Within r²SCAN, IrSnTm (No. 189) is found to have a Tm 5d projected DOS at the Fermi level (states/eV per Tm atom) of 0.58, an Ir 5d projected DOS at the Fermi level (states/eV per Ir atom) of 0.49, a Sn 5s projected DOS at the Fermi level (states/eV per Sn atom) of 0.017 and a Sn 5p projected DOS at the Fermi level (states/eV per Sn atom) of 0.51. Tb2CuGe6 (Amm2) was studied in r²SCAN, where its Tb 5d projected DOS at the Fermi level (states/eV per Tb atom) equals 0.29, its Cu 3d projected DOS at the Fermi level (states/eV per Cu atom) equals 0.066, its Ge 4s projected DOS at the Fermi level (states/eV per Ge atom) equals 0.024 and its Ge 4p projected DOS at the Fermi level (states/eV per Ge atom) equals 0.17.